Compound & Symmetry & Case & Method & Remark & Formation enthalpy [eV] \\
\hline
rock-salt AlAs & Fm-3m & neutral As vacancy, 54-atom cell, Al-rich & PET-OMAD-S (machine-learned potential) & - & 0.90 \\
Al9 Nb3 Ti4 & P4/mmm, No. 123 & neutral titanium on the aluminum site (next to 8 Al and 4 Ti), 32-atom cell, from the pure elements & LAK & doubtful: it includes the strain energy of another functional's geometry & -0.82 \\
LaTaO4 & Cmc21 & neutral O vacancy (site 2 of 4), 24-atom cell, from the pure elements & SCAN & doubtful: it includes the strain energy of another functional's geometry & 6.80 \\
Mg3Sb2 & P-3m1 & neutral Sb vacancy, under -1.5% of biaxial strain in the (0001) plane, 45-atom cell, Mg-rich & PET-OMat-S (machine-learned potential) & - & 0.77 \\
Al2 As2 In1 P1 & P3m1, No. 156 & neutral phosphorus on the arsenic site (next to 3 Al and 1 In), 54-atom cell, from the pure elements & r2SCAN & - & -0.08 \\
Al7 Cu1 & P2/m, No. 10 & neutral vacant aluminum site (site 4 of 5), 32-atom cell, Al-rich & r2SCAN & doubtful: it includes the strain energy of another functional's geometry & 0.73 \\
Al1 In1 Sb2 & P3m1, No. 156 & neutral vacant aluminum site, 36-atom cell, from the pure elements & PBEsol & doubtful & 2.06 \\
Rb4TiSe4 & P-43m & neutral Rb vacancy, 36-atom cell, from the pure elements & PBEsol & - & 2.91 \\
NbTi3Si4 & Pmmm & neutral Ti vacancy (site 3 of 3), under -1.2% of biaxial strain in the (001) plane (on the ordered crystal's own axes), 32-atom cell, from the pure elements & PBEsol & - & 1.85 \\
Bi2 Mg2 Sr1 & P$\bar{3}$m1, No. 164 & neutral vacant magnesium site, 30-atom cell, from the pure elements & PBE+D3 & doubtful: it includes the strain energy of another functional's geometry & 2.04 \\
CaCd3 & Pm-3m & neutral Cd interstitial, 32-atom cell, Cd-rich & PET-OMat-S (machine-learned potential) & - & -0.67 \\
Ga3SbAs2 & P3m1 & neutral As vacancy (site 2 of 2), 24-atom cell, from the pure elements & r2SCAN & doubtful: it includes the strain energy of another functional's geometry & 3.43 \\
spinel zinc gallate & Fd$\bar{3}$m, No. 227 & neutral vacant gallium site, 28-atom cell, from the pure elements & SevenNet-0 (machine-learned potential) & - & 8.82 \\
In1 O4 Sc1 Zn1 & R3m, No. 160 & neutral zinc on the indium site, 28-atom cell, from the pure elements & r2SCAN & doubtful: it includes the strain energy of another functional's geometry & 2.90 \\
GaAlSb2 & Pm & neutral Ga vacancy (site 2 of 3), 24-atom cell, from the pure elements & PBEsol & doubtful & 2.10 \\
Ge1 Si1 & Cm, No. 8 & neutral germanium on the silicon site (site 4 of 5), 30-atom cell, Ge-rich & LDA & doubtful: it includes the strain energy of another functional's geometry & -0.02 \\